DFT results

[ωB97X-D3(BJ)] gas-phase formation of PtH₃F₃ and SiH₃F from PtH₂F₄ and SiH₄ via ligand exchange: length of the reacting Pt–F bond in the first reactant = 2.10 angstrom, first-reactant Mayer bond order for the Pt–F bond that undergoes reaction = 0.38, Pt partial charge in the first reactant (Hirshfeld scheme) = 0.69 e, second reactant's reacting Si–H bond length = 1.48 angstrom, second-reactant Mayer bond order for the Si–H bond that undergoes reaction = 0.96, Hirshfeld partial charge on the Si atom of the second reactant = 0.29 e